DFT results

We ran SG4 on Ga₂AlN₂As (No. 156) and found that its density of states within about 0.4 eV of the Fermi energy is 0.151 states/eV per atom.
We ran PBEsol on NbMoSi₄ (No. 12) and found that its Debye temperature derived from elastic moduli is 695.5 K.